Simulation summary

Within r2SCAN, AgZn3 [P-6m2] is found to have a ρ_calc of 8.42 g/cm³, a signed distance to the hull of all other phases (positive above) of 19 meV atom⁻¹, a cohesion energy of 1.84 eV/atom and an electronic DOS g(EF) of 0.23 per eV per atom. Within r2SCAN, CaPtIn2 [Cmcm] is found to have an E_form of -0.83 eV/atom. Within HSE06, with r2SCAN's spin-orbit correction, K4Au6S5 [P-62c] is found to have a calculated bandgap of the photodiode absorber of 2.18 eV. Ba2VN3 [Cmce] was studied in HSE06 with spin-orbit coupling where it matters, averaged at 300 K, over all directions, where its HSE06 mean hole effective mass mh* equals 1.64 m_e. TiTaSe [P4/nmm] was studied in PBEsol, where its total magnetic moment per atom equals 0.00 Bohr magnetons per atom. hexagonal FeInO3 was studied in r2SCAN, where its ρ_calc equals 6.19 g/cm³, its signed distance to the hull of all other phases (positive above) equals 13 meV atom⁻¹ and its cohesion energy equals 4.87 eV/atom. Within r2SCAN+DMFT at 600 K with a fixed double counting, Mn2Fe3Al4 [P-3m1] is found to have a relative change in ρ at one-tenth of the assumed scattering rate of 5 %, a DMFT-calculated S²/ρ in the PM phase at 600 K of 0.0 μW/(cm K²) and an electronic thermal conductivity at 600 K from DMFT of 9.27 W/m-K. Within r2SCAN+rVV10, La2Ni2Te [P-6m2] is found to have an ωp,a of 2.54 eV, a b-axis plasma energy ħω_p of 2.54 eV, a plasma frequency for light polarized along c of 1.27 eV and a highest Drude plasma frequency along any direction of 2.54 eV.